Compound & System & Theory & Remark & Harmonic wavenumber [1/cm] \\
\hline
hydroxylated α-cristobalite SiO2(101) (single silanols, 4.9 OH/nm²) & band of the Zn-O stretch of O bonded to Hf and Zn (mixed with the bend of OH bonded to Hf and Si; the lower in wavenumber of 2 such; one mode per cell) at the reacting site after the step Hf-O-H* + ZnEt2 → Hf-O-ZnEt* + C2H6 (earlier: HfCl4 binds at O-H and loses Cl as HCl, then H2O replaces the grafted group's Cl with OH, releasing HCl (three times)), in-plane cell area of 1.6 nm² & r2SCAN+rVV10 & such values missed their lab check in r2SCAN+rVV10; the product may have lower forms; less sure, as it couples to atoms that were held & 493 \\